DFT results

Compound, System, Method, Remark, ΔE of reaction with adsorbates at infinite separation [eV]
reaction Ir(cod)(Cp)* + O* → Ir(cyclo[CCHCHCHCH])(cod)* + OH* on Ir(100), "cod: 1,5-cyclooctadiene", rev-vdW-DF2, "this method puts whole depositions too far uphill; an adsorbate's ring lies on the surface, and has nearly left its metal", -3.70